Computed values

HISS predicts that C on O's site in monoclinic HfO2 in P21/c (on the O site with 4 Hf neighbours at a mean 2.20 Å, net spin 1 μB at charge -1 and 0 μB at charge -2) (remark: one charge is never the lowest (negative U); such values missed their lab check) has a PL band width W(0 K) for electron capture by the -1 state of 0.51 eV. r2SCAN gives a Pd_Si center in 4H-CSi (at a hexagonal (h) Si lattice site, total spin moment 3 μB in the -1 charge state and 2 μB in the -2 charge state) (remark: such values missed their lab check) an emission bandwidth at 0 K for hole capture by a center of charge -2 of 0.33 eV. HSE06 gives Mn on Ga's site in wurtzite GaN in P63mc (net spin 3 μB at charge +1 and 4 μB at charge 0) (remark: such values missed their lab check) a PL band width W(0 K) for electron capture by the +1 state of 0.49 eV. HSE06 gives a Fe_Al center in sapphire (Al₂O₃) (total magnetic moment 4 μB for q = -1 and 3 μB for q = -2) (remark: such values missed their lab check) an emission bandwidth at 0 K for hole capture by a center of charge -2 of 0.68 eV. HSE06 gives a Mgᵢ center in diamond cubic Si in No. 227 (total magnetic moment 1 μB for q = +1 and 0 μB for q = 0) (remark: depends on the cell's size; such values missed their lab check) an emission bandwidth at 0 K for hole capture by a center of charge 0 of 0.02 eV. HSE06 predicts that an Ir_Si center in β-N₄Si₃ (total magnetic moment 1 μB for q = -4 and 0 μB for q = -5) (remark: an unsure charge correction; such values missed their lab check) has an emission bandwidth at 0 K for hole capture by a center of charge -5 of 0.51 eV. r2SCAN gives a Nb_Si center in alpha-quartz O₂Si in No. 154 (total magnetic moment 0 μB for q = +1 and 1 μB for q = 0) (remark: such values missed their lab check) an emission bandwidth at 0 K for hole capture by a center of charge 0 of 0.63 eV. DD-r²SCAN gives a N_O center in β-Ga₂O₃ in No. 12 (O site, CN = 3 (Ga), d_avg = 1.87 Å, M = 1 μB (q = 0), 0 μB (q = -1), metastable at q = -1) (remark: the host also self-traps holes; such values missed their lab check) an emission bandwidth at 0 K for hole capture by a center of charge -1 of 0.57 eV.